Calculated properties

Bi4SeTe5 [No. 12]
functional: SevenNet-0 (machine-learned potential)
lowest optical-branch frequency at the BZ center (negative for an imaginary mode): 14.54 cm-1

CaSc4Zn5 [No. 123]
functional: GGA-PBEsol
lowest optical-branch frequency at the BZ center (negative for an imaginary mode): 60.34 cm-1

FeGe3 [No. 2]
functional: GGA-PBEsol
lowest optical-branch frequency at the BZ center (negative for an imaginary mode): 78.84 cm-1

Sc3Au2CuZn3 [No. 189]
functional: PET-OMat-S (machine-learned potential)
remark: doubtful: it relaxed to a cell whose proportions differ from the given one's by over 8%
lowest optical-branch frequency at the BZ center (negative for an imaginary mode): 78.92 cm-1

TiP2O6F2 [No. 147]
functional: SevenNet-l3i5+D3(BJ) (machine-learned potential)
lowest optical-branch frequency at the BZ center (negative for an imaginary mode): 72.12 cm-1

BeCu2I4 [No. 121]
functional: GGA-PBEsol
lowest optical-branch frequency at the BZ center (negative for an imaginary mode): 52.56 cm-1

InGa4P4As [No. 8]
functional: GGA-PBEsol
lowest optical-branch frequency at the BZ center (negative for an imaginary mode): 63.45 cm-1

FrGaS2 [No. 15]
functional: PET-MAD-S 1.6 (machine-learned potential)
lowest optical-branch frequency at the BZ center (negative for an imaginary mode): 25.81 cm-1

AuCu2Zn [Pmm2]
functional: MACE-MPA-0 (machine-learned potential)
lowest optical-branch frequency at the BZ center (negative for an imaginary mode): 83.30 cm-1

HfTi2VO8 [No. 71]
functional: GGA-PBEsol
lowest optical-branch frequency at the BZ center (negative for an imaginary mode): 75.85 cm-1

Mg2Cd3S2Se3 [No. 8]
functional: GGA-PBEsol
lowest optical-branch frequency at the BZ center (negative for an imaginary mode): 36.29 cm-1

MoMn2Ga [No. 225]
functional: MACE-MPA-0 (machine-learned potential)
lowest optical-branch frequency at the BZ center (negative for an imaginary mode): 204.4 cm-1

TaV2W3 [No. 123]
functional: SevenNet-l3i5 (machine-learned potential)
lowest optical-branch frequency at the BZ center (negative for an imaginary mode): 69.01 cm-1

CsLiI2 [P4/nmm]
functional: GGA-PBEsol
lowest optical-branch frequency at the BZ center (negative for an imaginary mode): 20.23 cm-1

In4GaP4As [No. 44]
functional: MACE-MPA-0 (machine-learned potential)
lowest optical-branch frequency at the BZ center (negative for an imaginary mode): 50.59 cm-1

InGaSSe [No. 10]
functional: r²SCAN
remark: doubtful: it relaxed to a cell whose proportions differ from the given one's by over 8%
lowest optical-branch frequency at the BZ center (negative for an imaginary mode): 44.15 cm-1

HfSb2 [No. 140]
functional: GGA-PBEsol
lowest optical-branch frequency at the BZ center (negative for an imaginary mode): 56.88 cm-1

CaRh2GaSi [No. 129]
functional: MACE-MPA-0 (machine-learned potential)
lowest optical-branch frequency at the BZ center (negative for an imaginary mode): 57.73 cm-1

Bi3Sb3S2Te7 [No. 1]
functional: PET-OMat-S+D3(BJ) (machine-learned potential)
remark: doubtful
lowest optical-branch frequency at the BZ center (negative for an imaginary mode): 35.21 cm-1

Pd5Au2Zn2 [No. 12]
functional: GGA-PBEsol
lowest optical-branch frequency at the BZ center (negative for an imaginary mode): 77.38 cm-1

Ti4SnBiN2 [P-6m2]
functional: MACE-MPA-0 (machine-learned potential)
lowest optical-branch frequency at the BZ center (negative for an imaginary mode): 52.99 cm-1

Mn3Fe4Co2Ni [No. 47]
functional: GGA-PBEsol
remark: doubtful
lowest optical-branch frequency at the BZ center (negative for an imaginary mode): 76.75 cm-1

Y4CoPd [No. 15]
functional: GGA-PBEsol
lowest optical-branch frequency at the BZ center (negative for an imaginary mode): 40.48 cm-1

La4N2O [No. 166]
functional: GGA-PBEsol
lowest optical-branch frequency at the BZ center (negative for an imaginary mode): 45.48 cm-1